DFT results

compound  case  method  mean Bader net atomic charge on gallium [e]  mean Bader net atomic charge on gadolinium [e]  mean Bader net atomic charge on nitrogen [e]
wurtzite GaN with Gd on 33.3% of the cation sites  (0001) film at +3% biaxial strain, one quasi-random Ga32Gd16N48 cell  r²SCAN+rVV10  1.60  1.90  -1.70